First-principles data

At the DFT-r2SCAN level, NiRu3 (Fm-3m) shows a crystal density of 11.33 g/cc, an E_compound − E_competing phases of 427 meV per atom, a cohesion energy of 5.45 eV/atom and a DOS at the Fermi level of 0.97 per eV per atom.

At the DFT-r2SCAN level, Y3CuGeSe7 (P6_3) shows a crystal density of 5.63 g/cc, an E_compound − E_competing phases of 11 meV per atom and a cohesion energy of 4.64 eV/atom. When Y3CuGeSe7 (P63) is measured, the density is 5.773 g/cm³ (hexagonal, calculated from X-ray cell).

At the DFT-r2SCAN level, ZrCoGa (P-62m) shows a crystal density of 7.86 g/cc, an E_compound − E_competing phases of 5 meV per atom, a cohesion energy of 4.94 eV/atom and a DOS at the Fermi level of 0.60 per eV per atom.

According to r²SCAN+rVV10, ZnIn2SnO6 (R3) has a crystal density of 7.09 g/cc, an E_compound − E_competing phases of 33 meV per atom and a cohesion energy of 4.59 eV/atom.

According to r²SCAN+rVV10, shandite Rh3Tl2S2 has a crystal density of 10.06 g/cc, an E_compound − E_competing phases of -28 meV per atom, a cohesion energy of 4.46 eV/atom and a DOS at the Fermi level of 0.56 per eV per atom.

According to optB86b-vdW, La2N (R-3m) has a crystal density of 6.31 g/cc, an E_compound − E_competing phases of 45 meV per atom and a DOS at the Fermi level of 1.14 per eV per atom.

At the DFT-r2SCAN level, Pr24Mg7Al (P4/mmm) shows a crystal density of 5.77 g/cc, an E_compound − E_competing phases of 39 meV per atom and a DOS at the Fermi level of 1.06 per eV per atom.

According to r²SCAN+rVV10, Ag2InTe3 (Cc) has a crystal density of 6.11 g/cc, an E_compound − E_competing phases of 56 meV per atom, a cohesion energy of 2.93 eV/atom and a DOS at the Fermi level of 0.47 per eV per atom.